Simulation summary

TiWAl₁₀ in P312, biaxially strained by +1.5% in the (0001) plane, cell otherwise fixed by HSE06 => density of states within about 0.4 eV of the Fermi level 0.282 states/eV per atom, spin polarisation near the Fermi level -36.11 %